InB3N2P2, nanosheet
functional: GGA-PBEsol
remark: doubtful
electron affinity (EA): 4.06 eV

Sn2GeSe6, sheet, +1% biaxial strain in its plane
functional: r²SCAN
electron affinity (EA): 5.54 eV

Bi2O2ClBr, nanosheet, both in-plane lattice constants changed by -2%
functional: r²SCAN
electron affinity (EA): 4.38 eV

SnInScTe4, nanosheet
functional: TASK
remark: doubtful
electron affinity (EA): 4.43 eV